First-principles data

According to LAK, YPt₂Sn [P6₃/mmc, hexagonal] (uniaxially strained by +3% along [11̄00]) has a density of states within about 0.2 eV of the Fermi level of 0.415 states/eV per atom.
At the DFT (PBEsol) level, K4Sn4As2SbP [Cm] shows a volume of 31.4 Å³ per atom.
According to HSE06 hybrid DFT, CsVCl₆ [R3̄m, rhombohedral] has a formation energy of -1.34 eV per atom.
At the N12 level, PbSe (lead selenide) [R3m, rhombohedral] shows an elastic constant C11 of 46.11 GPa, an elastic constant C12 of 48.25 GPa, an elastic constant C13 of 6.53 GPa, an elastic constant C33 of 30.38 GPa and an elastic constant C44 of 9.48 GPa.